Computed values

With GGA-PBEsol, we obtain for neutral $\mathrm{V_{Na}}$ in Ga$_{4}$Na (space group I4/mmm) (in the gallium-rich limit, using a cell of 25 atoms) a ΔE$_{f}$ of 0.6 eV. With r2SCAN+rVV10, we obtain for neutral $\mathrm{Sn_{i}}$ in Sn$_{2}$Au (space group Fm$\bar{3}$m) (in the tin-rich limit, using a cell of 24 atoms) (remark: doubtful: it includes the strain energy of another functional's geometry) a ΔE$_{f}$ of 2.0 eV. With GGA-PBEsol, we obtain for neutral $\mathrm{V_{Li}}$ (site 1 of 2) in NbTaLi$_{2}$O$_{6}$ (space group R3) (40-atom cell, μ$_{i}$ = μ$_{i}$(pure element)) a ΔE$_{f}$ of 5.2 eV. With PET-MAD-S 1.6 (machine-learned potential), we obtain for neutral $\mathrm{V_{N}}$ (site 4 of 4) in NbTi$_{7}$N$_{8}$ (space group C2/m) (32-atom cell, μ$_{i}$ = μ$_{i}$(pure element)) a ΔE$_{f}$ of 1.9 eV. Calculations on neutral $\mathrm{V_{Sr}}$ in ZrSrAs$_{2}$ (space group R$\bar{3}$m) (28-atom cell, μ$_{i}$ = μ$_{i}$(pure element)) with PBE+rVV10L (remark: doubtful: it includes the strain energy of another functional's geometry) yield a ΔE$_{f}$ of 3.8 eV. Calculations on neutral $\mathrm{Mg_{i}}$ in wurtzite MgTe (in the tellurium-rich limit, using a cell of 36 atoms) with LDA (remark: doubtful: it includes the strain energy of another functional's geometry) yield a ΔE$_{f}$ of 3.3 eV. Calculations on neutral $\mathrm{Li_{i}}$ in Rh2O3(II)-type Al$_{2}$O$_{3}$ (in the oxygen-rich limit, using a cell of 40 atoms) with SevenNet-0 (machine-learned potential) yield a ΔE$_{f}$ of 3.0 eV. Calculations on a neutral Bi vacancy in NaBiF6 (space group Fm-3m) (32-atom cell, from the pure elements) with GGA-PBEsol yield a ΔE$_{f}$ of 16.6 eV. Calculations on neutral $\mathrm{V_{Sn}}$ in GeSi$_{2}$C$_{2}$Sn (space group I$\bar{4}$m2) (30-atom cell, μ$_{i}$ = μ$_{i}$(pure element)) with LDA (remark: doubtful: it includes the strain energy of another functional's geometry) yield a ΔE$_{f}$ of 3.4 eV. With MACE-MPA-0 (machine-learned potential), we obtain for a neutral O vacancy (site 4 of 6) in Mg2CdZn3O6 (space group P3m1) (36-atom cell, from the pure elements) a ΔE$_{f}$ of 4.3 eV. With GGA-PBE, we obtain for a neutral C-on-N antisite (site 1 of 2) in Ti4CN3 (space group Cmmm) (32-atom cell, from the pure elements) a ΔE$_{f}$ of 1.6 eV. With PET-OMat-S (machine-learned potential), we obtain for neutral $\mathrm{V_{Al}}$ in D019 Al$_{3}$Y (in the aluminum-rich limit, using a cell of 24 atoms) a ΔE$_{f}$ of 1.3 eV.